compound; space group; system; method; result
Al3Ag; Pm-3m; -; MACE-MPA-0 (machine-learned potential); Debye temperature derived from elastic moduli 203.6 K
Nb₂GaC MAX phase; P6₃/mmc, No. 194; point defect Al(Ga), 12.5% Al; DFT-PBE; "a 3.138 Å; c-axis lattice parameter 13.65 Å; average distance from the dopant site to its 12 nearest neighbors 2.995 Å; per-atom volume change ΔV/V0 0.067 %"
MgHg₃Zn₂S₆; P3m1, No. 156; point defect Sᵢ (q = 0), 36-atom cell; HSE06@PBE; "theoretical largest gap near EF 1.255 eV; theoretical highest occupied to lowest unoccupied eigenvalue gap 1.255 eV"
Cs₂Se₃; Cmc2₁, No. 36; (100) face, 4.1 Å film; DFT-PBE; "average nearest-neighbor distance 2.814 Å; separation of the film's two opposite outermost atomic planes 3.800 Å; separation of the closest pair of atoms 2.382 Å"